At the HSE06 on r2SCAN geometries level, an O atom (bonded to 1 In, 1 Ga and 1 Zn; 2.91 Å from the defect) at an O vacancy holding one H (charge +1; as H on metal; the missing O was bonded to 3 In and 1 Zn; nearest metals Zn at 2.0 Å, In at 2.2 Å, In at 2.5 Å, In at 2.5 Å and In at 3.6 Å) in amorphous phase of In-Ga-Zn-O with 3:1:2 cation stoichiometry (remark: such values missed their lab check; a learned potential made the glass) shows a ¹⁷O quadrupolar coupling constant C_Q of -3.42 MHz. According to transition-state theory on rev-vdW-DF2//r2SCAN+rVV10 (no better than guessing on published processes), the initial uptake of tetrakis(dimethylamido)hafnium after the inhibitor benzaldehyde (100 Pa; a layer with a one-molecule gap in each cell wherever it stays) on clean Ru(0001) compared with amorphous HfO$_{2}$ with an OH density of 6.7 nm⁻² (precursor partial pressure 10 Pa) (remark: this method missed its lab check on sticking probabilities; first steps on ideal surfaces, not a film's selectivity; one patch of a glass that a learned potential made; the limits are for a further step that takes 1 s or no time; this approach missed its lab check on selectivity; uptake on Ru(0001) is rough) has a log10 uptake-rate ratio, Ru(0001) over HfO$_{2}$, at 150 °C (lower bound) of -3.9, a log10 uptake-rate ratio, Ru(0001) over HfO$_{2}$, at 250 °C (lower bound) of -7.7, a log10 uptake-rate ratio, Ru(0001) over HfO$_{2}$, at 350 °C (lower bound) of -9.5, a log10(uptake rate on Ru(0001) / uptake rate on HfO$_{2}$) at 150 °C, upper limit of -2.4, a log10(uptake rate on Ru(0001) / uptake rate on HfO$_{2}$) at 250 °C, upper limit of -4.0 and a log10(uptake rate on Ru(0001) / uptake rate on HfO$_{2}$) at 350 °C, upper limit of -4.8. At the PBEsol ΔSCF on r2SCAN geometries level, Mg on Si's site next to interstitial H in β-Si3N4 (P63/m) (charge -1, atom: N with 2 Si at 1.65 Å and 1 Mg at 1.91 Å, 1.9 Å from the defect) (remark: such values missed their lab check) shows a N 1s core-level shift relative to the same site in the perfect crystal of -2.09 eV and a ΔE$_{B}$(N 1s) relative to the perfect-crystal N site average of -1.99 eV. According to scalar-relativistic r2SCAN, an isolated pair of neutral Te and Hf atoms (lowest electronic state found, the interaction energy over the bare nuclei's repulsion) (remark: not checked against measurements) has an interatomic screening function at 0.9 Å separation of 0.00751 and an interatomic screening function at 1 Å separation of 0.00535. At the PBE0-D3(BJ) level, the gas-phase reaction RuCpEt(CO)2 → RuCpEt(CO) + CO (remark: this method missed its lab check) shows a ΔH$_{diss}$(298 K) of the bond of 160.0 kJ mol⁻¹ and a ΔrS(298 K, 1 bar) of 150 J/(mol K). At the ωB97M-V/SMD//B3LYP-D4 level, the aqueous cleavage of the Si-Si bond of SiH-Si at a corner of a ten-atom cage cut from silicon and capped with H, as on a (111) face (a cluster model of silicon) by water (in neat water with 3 additional explicit waters, associative route) (remark: this method missed its lab check) shows a free energy of the pre-reaction complex with respect to the isolated reactants at 25 °C of 21.2 kJ mol⁻¹, a Gibbs free energy of the first intermediate (adduct) relative to the separated reactants at 25 °C of 117.9 kJ mol⁻¹, a Gibbs free energy of TS2 (Si–Si bond cleavage) relative to the separated reactants at 25 °C of 139.7 kJ mol⁻¹, a ΔG(separated reactants → Int2) at 25 °C, with the bond cleaved and a new substituent on the central atom of 131.2 kJ mol⁻¹ and a G(product complex) − G(separated reactants) at 25 °C of -21.0 kJ mol⁻¹. According to r2SCAN+rVV10, the reaction Ru(PhEt)(Et-chd) → Ru(PhEt)* + Et-chd (Ru(PhEt)(Et-chd) = (1-ethyl-1,4-cyclohexadiene)(ethylbenzene)ruthenium) at a full inhibitor layer of butylphosphonic acid (bound by BuPO3H2 + OH* → PC4H10O3* + H2O; 3.4 per nm²) on amorphous SiO2 with 4.1 OH per nm² (1.45 nm² cell) (remark: not checked against measurements; a spectator ligand has slipped on or left its metal; one patch of a glass that a learned potential made; the slab has a lower form) has a net reaction energy with reactants and products at infinite separation of 3.47 eV. At the PBEsol level, the Si-site vacancy at the Si-terminated surface of the CrB-type ZrSi(010) slab (ideal bulk truncation, energetically most favorable termination) (remark: the same calculation in r2SCAN missed its lab check on pure metals' adatoms) shows an activation energy for migration along [001] of 2.03 eV, an effective diffusion barrier along [001], formation energy plus migration barrier, stoichiometric crystal at 300 °C of 3.68 eV, a migration barrier perpendicular to [001] of 2.26 eV and an E$_{a}$ of diffusion ⊥ [001], formation energy included, stoichiometric crystal at 300 °C of 3.91 eV. According to r2SCAN, LaOs$_{2}$B$_{2}$ (Fddd, no. 70) (lattice parameters a < b < c) has an a of 6.578 Å, a b-axis lattice constant of 9.183 Å and a lattice constant c of 10.187 Å. At the RPBE + defect scattering theory level, off-center F on Al's site in Ni2Al3 (P-3m1) (the 1a Al site) (remark: not checked against measurements) shows an orientationally averaged specific residual resistivity (dilute limit) of 24.4 μΩ cm per at.%. At the ωB97M(2)//PBE0-D3(BJ) level, the gas-phase reaction Al(N(CH3)2)2(iPr-amd) → Al(CH3CH(CH3)NC(CH2)NCH(CH3)CH3)(N(CH3)2) + HN(CH3)2 (iPr-amd: N,N'-diisopropylacetamidinate) (remark: not checked against measurements) shows a 298 K enthalpy of reaction of 228.2 kJ mol⁻¹. At the r2SCAN+rVV10 level, one Kr atom in amorphous Al2O3 (at one cell's bottleneck, in a ring of 5 Al and 5 O atoms, centred 1.26 Å from the nearest atom of the undisturbed glass, closest contact Kr to O 2.41 Å) (remark: not checked against measurements; a learned potential made the glass; bonds of the glass change) shows a permeation energy barrier ΔE$_{perm}$ (top of the easiest pathway through the glass, with the free gas as zero) of 6.15 eV, a diffusion activation energy E$_{D}$ (maximum along the most favourable pathway through the glass, measured from the most stable site) of 4.49 eV and a ΔE$_{ZPE}$ for the barrier to permeation of 0.03 eV.